First-principles data

Within GGA-PBEsol, Ni₅Si₂ (space group Cccm, no. 66) is found to have a frequency of the lowest Γ-point optical mode (negative values denote imaginary frequencies) of 57.28 cm-1.
TiTa₂NbC₄ (space group P4/mmm, no. 123) was studied in GGA-PBEsol, where its average volume per atom equals 10.7 Å³ per atom.